Calculated properties

Task: estimate the crystal optics for second-harmonic generation (PBEsol's bands, shifted to HSE06's gap) result for Rb3Ta(O2)4 [I-42m] (wavelength: 1064).
Answer: birefringence at 1064 nm 0.001

Q: What does crystal optics for second-harmonic generation (r2SCAN's bands, shifted to HSE06's gap) give for Rb3Nb(O2)4 [I-42m]?
A: The birefringence at 1064 nm is 0.000.